Computed values

[SevenNet-l3i5 (machine-learned potential)] rhombohedral magnesium tin nitride(11-20) surface in No. 160, film thickness 3.4 Å: specific surface energy = 1.09 J m-2
[DFT-r2SCAN] orthorhombic ordered Ga0.2Al0.8Sb(100) surface in No. 44, film thickness 4.4 Å: ionization potential (IP) = 5.32 eV